Cs2RbAsF6 (Fm-3m) by evGW@r2SCAN → calculated smallest direct gap 7.660 eV, median energy of the optical transitions 16.39 eV
Ge4Zn2O4Br3Cl (P1) by r2SCAN+rVV10 → calculated smallest direct gap 2.693 eV
HgSb2SeSCl2 (Cm), +2% biaxial strain in the (100) plane by GW (G0W0 from HSE06) → calculated smallest direct gap 2.538 eV
wurtzite CdSe (P6_3mc), sheared by +4.5% between the [11-20] and [0001] axes by PBE0-1/3 → calculated smallest direct gap 2.645 eV; vs expt.: unstrained CdSe (hexagonal, P63mc): band gap 1.75 eV (293 K)
Y3NbO7 (Cmcm) by GW (G0W0 from r2SCAN) → calculated smallest direct gap 4.774 eV
K2AuCuSe2 (C2/m), same cell size and shape as Rb2AuCuSe2 by DD-RSH-CAM → calculated smallest direct gap 3.234 eV
C6H2B2Cl2S4 (P-1), at 2 GPa by DD-RSH-CAM → calculated smallest direct gap 5.225 eV
ordered TiCl1.5Br1.5 (Amm2) by HSE06+D3(BJ) → calculated smallest direct gap 1.413 eV